HfV3C4 (space group Pmm2)
functional: PET-OMat-S (machine-learned potential)
formation energy from the elements: 0.0 eV/atom

Ca2Tl3Al intermetallic (space group Cm, #8)
functional: r2SCAN+SOC
density of states within about 0.2 eV of the Fermi energy: 0.417 states/eV per atom

ZrBaAs2O8 (space group P-3, #147)
functional: rMS-RPBEl
average volume per atom: 17 Å3/atom

Mg3SSe2 (space group Immm, #71), ε_biax = +2% in the (001) plane
functional: PBEsol+SOC
theoretical min. direct gap: 2.034 eV

indium gallium aluminum phosphide (In3Ga2AlP6) (space group P-4m2, #115)
functional: PBEsol
hole effective mass (harmonic mean over directions): 0.193 m0
arithmetic mean of the Voigt and Reuss shear moduli: 39.53 GPa
E_VRH: 100.9 GPa
second-order elastic constant C11: 136.0 GPa
second-order elastic constant C12: 32.20 GPa

B2 PdMn (space group Pm-3m, #221)
functional: r2SCAN+SOC
remark: not the ground state
density of states within about 0.2 eV of the Fermi energy: 0.514 states/eV per atom
largest local magnetic moment (spin contribution): 4.143 μ_B
largest single-atom μ_orb (magnitude): 0.024 μ_B
experimental value: PdMn (P4/mmm): ordered moment = 4.4 μB (for Mn, neutron diffraction)

calcium copper boride (CaCu3B2) (space group P6/mmm, #191)
functional: PBEsol
density of states within about 0.2 eV of the Fermi energy: 0.531 states/eV per atom
Drude plasma energy ħω_p averaged over directions: 6.071 eV
Drude plasma frequency for light polarized in the basal plane: 5.732 eV
ħω_p,c: 6.697 eV
directionally averaged resistivity–mean free path product: 8.072 10⁻¹⁶ Ω m²
basal-plane resistivity scaling figure of merit (ρ0λ): 8.369 10⁻¹⁶ Ω m²

Sr3V2O6 (space group I4/mmm)
functional: r2SCAN+rVV10
density of states within about 0.4 eV of the Fermi energy: 0.365 states/eV per atom
spin polarisation near the Fermi level: 80.22 %
largest local magnetic moment (spin contribution): 1.415 μ_B